Computed values

compound  space group  theory  result
Cs2Cd6As5  I4/mmm  r2SCAN  magnetic moment 0.00 Bohr magnetons per atom
Dy2CuP2  P63/mmc  PBEsol, quasi-harmonic to first order  average linear thermal expansion coefficient from 300 to 1000 K calculated with PBEsol 9.9 ppm/K; PBEsol coefficient of linear thermal expansion (CLTE) at 300 K, averaged over the three axes 9.3 ppm/K; average Grüneisen parameter at 300 K (PBEsol) 1.48; PBEsol thermal pressure coefficient at 300 K 3.03 MPa/K
Y3Os2Ge3  No. 63  r2SCAN  magnetic moment 0.00 Bohr magnetons per atom
AgCd2TaF6  No. 162  r2SCAN, from the optical spectrum  ωp,intra 4.83 eV
Cs2ThO3  C2/m  Slack's formula on r2SCAN's elastic constants  phonon thermal conductivity at T = 300 K (Slack model) 1.0 W m-1 K-1
K6Ba3P4  No. 160  PBEsol  fraction of the positive thermal expansion canceled by negative-Grüneisen modes at 300 K (PBEsol) 0.0 %
PbSiP  P-3m1  optB86b-vdW  magnetic moment 0.00 Bohr magnetons per atom
K3ICl4  P-3m1  r2SCAN  computed EP at the smallest direct gap 0.00 eV
TiGeF6  No. 148  the Bethe-Salpeter equation (on r2SCAN's bands)  S1 exciton binding energy (BSE) 1.015 eV; energy offset ΔE of the lowest optically bright exciton from the lowest singlet state 0.000 meV; total oscillator strength of the first bright excitonic transition 0.82 per nm³; first bright exciton's oscillator strength in its most strongly absorbed polarisation 2.4 per nm³; energy of the lowest singlet exciton relative to the lowest triplet 69.7 meV
CuAl2-type Zr2Rh  -  r2SCAN+rVV10, from the optical spectrum  ωp,intra 3.67 eV
Mg3B4  No. 71  linear response in r2SCAN  electron-phonon coupling parameter λel-ph 0.28
Ba3Ga3Si2AsO14  No. 150  PBEsol, for one domain at 0 K  absolute c-axis piezoelectric strain coefficient d33 0.0 pC/N
Al4Si4C7  R-3m  r2SCAN+rVV10 with independent particles and HSE06's gap, at long wavelengths  independent-particle birefringence Δn in the long-wavelength limit 0.143; static refractive index in the independent-particle approximation 2.57
GeB4O7  No. 18  r2SCAN+rVV10  magnetic moment 0.00 Bohr magnetons per atom
Cs2SiOTe2  No. 11  r2SCAN  average volume per atom 39.0 Å3/atom
NbSn2  No. 70  r2SCAN+rVV10  magnetic moment 0.00 Bohr magnetons per atom